First-principles data

With ωB97M-V/SMD//B3LYP-D4 with 12 explicit outer waters, we obtain for the formation of [Ag(C₃H₄N₂)(OH)] and 3 H₂O from [Ag(H₂O)₄]⁺ and C₃H₃N₂⁻ in aqueous solution (ligand, in any protonation state: imidazole) (remark: this method missed its lab check; the method's mean absolute error on like measurements is 1.8 log units) a log10 of the binding constant at 25 °C of 5.9 and a standard Gibbs energy of reaction at 25 °C of -33.9 kJ/mol.
Calculations on substitutional gallium on the niobium site (Ga_Nb) in trigonal LiNbO₃ (under the most favourable growth conditions for the dopant, Δμ_Ga = -3.7 eV and Δμ_Nb = -7.72 eV relative to the elemental phases) with r²SCAN with HSE06 band edges (remark: not checked against measurements) yield a formation energy with Fermi level at valence band top (charge +4) of -1.02 eV, a formation energy with Fermi level at valence band top (charge +3) of -0.58 eV, a formation energy with Fermi level at valence band top (charge +2) of 0.63 eV, a formation energy with Fermi level at valence band top (charge +1) of 2.24 eV, a formation energy with Fermi level at valence band top (charge 0) of 4.09 eV and a formation energy with Fermi level at valence band top (charge -1) of 5.30 eV.
With transition-state theory on r²SCAN+rVV10, we obtain for one Ne atom in amorphous AlN network (remark: not checked against measurements; a learned potential made the glass; uncertain by an order of magnitude or more; a real film may be far more permeable) a log10 of the permeability in mol/(m s Pa) (dilute gas, 25 °C, median over 5 cells) of -82.8, a log10 of the permeability in mol/(m s Pa) (dilute gas, 200 °C, median over 5 cells) of -57.5 and a log10 of the permeability in mol/(m s Pa) (dilute gas, 400 °C, median over 5 cells) of -44.7.
With B3LYP-D4/C-PCM, we obtain for the second transition state in the aqueous cleavage of the Ge-Cl bond of Ge(OH)3-Cl by HF2⁻ (3 further explicit waters, etchant at 1 mol/L, associative path; at this point: Ge-Cl breaks) a Ge-Cl distance (bond to the leaving group) of 2.955 Å and a magnitude of the imaginary frequency of 53 cm-1.
With HISS, we obtain for an N vacancy near the interface of SiO₂ on Si₃N₄ (6.2 Å from interface 2 on the amorphous Si₃N₄ side, bonded to 3 Si atoms, EF at the valence-band top of amorphous Si₃N₄, relative to molecular N₂) (remark: one site in one model; includes a wider rearrangement of the stack; not converged with the cell's size; not checked against measurements) a formation energy (charge +3) of -0.13 eV.
Calculations on substitutional N at the O site in amorphous InGaZnO₄ quenched at 3 K/ps (on O site, pre-defect bond distances 1.97 Å to Zn and 2.10/2.27/2.45 Å to In, EC − EF = 0, w.r.t. ½N₂ and ½O₂) with HSE (remark: a learned potential made the glass; not checked against measurements, and a related check on crystals missed; one site in one model) yield a formation energy (charge +1) of 5.49 eV and a formation energy (charge -1) of 3.87 eV.
With RPBE on r²SCAN geometries, we obtain for a struck O lattice atom in HfO₂ (monoclinic baddeleyite structure, axes a < b < c, β = 99°, bonded to 3 Hf, 192-atom cell at 0 K, kicked about 3° off the line of one of its bonds, towards that neighbour, 3° from pointing at a bonded neighbour, 68° from the c axis, on a line that passes 0.1 Å from the Hf atom 2.0 Å ahead, one trajectory after a recoil of 35.7 eV) (remark: not checked against measurements; the pseudopotentials are a few % off in the closest collision) a potential energy over the perfect crystal's (at the trajectory's highest frame) of 33.12 eV.
Calculations on gaseous Co(NH2)2 (name: diamidocobalt) with B2GP-PLYP-D3(BJ)//ωB97X-D3(BJ) (remark: not checked against measurements; spin-contaminated; not a one-electron transition, so may not be a spectrum's first strong band) yield a vertical electron affinity of 0.50 eV.
Calculations on the reaction AlH(CH3)2Br* + TiBr3* → Al(CH3)2Br* + TiHBr3* on Al-terminated Al3Ti(110) with RPBE//rev-vdW-DF2 (remark: this method puts whole depositions too far uphill; the program warned about an electronic state; an adsorbate has partly split) yield a reaction energy (each species adsorbed separately) of -0.27 eV.
Calculations on the transition state of the gas-phase ligand exchange RhCp(CO)2 + Al(CH3)3 → Rh(CH3)(CO)2 + Al(CH3)2Cp (singlet PES) with ωB97X-D3(BJ) yield a magnitude of the imaginary frequency of 48 cm-1, a Rh-Al distance (additional bond between the two reactants) of 2.37 Å, a Rh-Al Mayer bond order (additional bond between the two reactants) of 0.49 and a total Hirshfeld charge on the first reactant's atoms of 0.06 e.
Calculations on off-center Ar on the Mo site in MoSi₂ (space group I4/mmm) with LAK + defect scattering theory (remark: not checked against measurements; only the initial slope, as a whole at.% may add far less; may not be converged with the cell's size) yield a residual resistivity in the dilute limit (averaged over directions) of 193 μΩ cm per at.%.
Calculations on the reaction CHCHCHCHCHCO* + O* → CCHCHCHCHCO* + OH* on Rh(111) with RPBE//rev-vdW-DF2 yield an activation barrier from the separately adsorbed reactants of 1.41 eV.